DFT results

Formula & Space group & System & Functional & Remark & Result \\
\hline
extra H atom at an interstitial site near the amorphous ZrO$_2$/amorphous Al$_2$O$_3$ interface & - & amorphous ZrO$_2$ layer, 4.2 Å away from interface 2, bonded to 1 oxygen when the charge is +1 and to 2 zirconium when it is -2, Fermi level at the top of the valence band of amorphous ZrO$_2$, with respect to H$_2$ molecules & HISS & one site in one model; not checked against measurements & formation energy (charge +1) -3.62 eV; formation energy (charge -1) 4.65 eV; formation energy (charge -2) 10.17 eV \\
GeCl$_4$ precursor or reactant on an unpassivated monoclinic HfO$_2$($\bar{1}$11) surface & - & coverage 0.76 per nm², reacted: split into GeCl3 (on Hf and O) and Cl (on Hf), 1 Ge-Cl bond opened & ωB97M-V//r²SCAN+rVV10 & not checked against measurements; other products may be lower & reactive adsorption energy from the gas (negative if exothermic) -2.70 eV \\
WOF$_3$ + GeH$_3$F abstraction channel of the gas-phase WOF$_4$ + GeH$_3$ reaction & - & - & ωB97X-D3(BJ) & - & W-F distance (reacting bond in the first reactant) 1.85 Å; W-F Mayer bond order (reacting bond in the first reactant) 1.02; Hirshfeld charge on the W in the first reactant 1.01 e \\
V_O–N complex near the a-SiO$_2$/a-InGaZnO$_4$ interface & - & in the amorphous InGaZnO$_4$, 2.2 Å away from interface 2 & TASK & one site in one model; a metastable level in HSE06; the glass itself may hold the carrier; includes a wider rearrangement of the stack; an unsure charge correction; the same calculation in HSE06 missed its lab check & transition level above valence band of amorphous InGaZnO4 (+2/+1) 0.80 eV; transition level above valence band of amorphous InGaZnO4 (+1/0) 0.34 eV \\
adsorbate-free Ta(110) & - & band of the C-C stretch of CH bonded to two C and Ru (the lower in wavenumber of 2 such; one mode per cell) at the reacting site after the step RuCp2 → Ru(C5H5)* + C5H5*, slab model with a cell area of 1.2 nm² & rev-vdW-DF2 & the product may have lower forms & mean length of the stretching bonds 1.428 Å \\
monoclinic (P21/c) Hf0.5Zr0.5O2 with Al on 6.25% of the cation sites and Cl on 3.12% of the anion sites & - & stress-free, one quasi-random Hf15Zr15Al2O62Cl2 cell & r²SCAN & not checked against measurements & mean optical permittivity 4.63 \\
ordered Hf$_{0.5}$Zr$_{0.5}$O$_2$ & Pc & La$_{Zr}$–H$_{i}$, polar orthorhombic phase, alternating Hf and Zr (001) layers, charge state -2, C1 symmetry & PBEsol at r²SCAN's lattice & - & bond length H-Hf (at the defect, 96-site cell, one k-point) 2.057 Å \\
Al$_2$O$_3$-covered GaN(0001) & - & N atom (bonded to 3 N at 1.52 to 1.54 Å; 0.2 Å from the defect's centre; 6.0 Å into the GaN from the interface at the Ga face (0001) of GaN) at a Ga vacancy (charge +3; 6.1 Å into the GaN from the interface at the Ga face (0001) of GaN) in a stack & PBEsol ΔSCF on HSE06 geometries & atoms' shifts narrowly missed their lab check; one small model of the interface; the glass has partly ordered; atoms move off their sites & core-level N 1s binding-energy shift (relative to the same atom without the defect) 4.74 eV; initial-state part of the N 1s shift (relative to the same atom without the defect) 4.69 eV; final-state (screening) part of the N 1s shift (relative to the same atom without the defect) 0.05 eV \\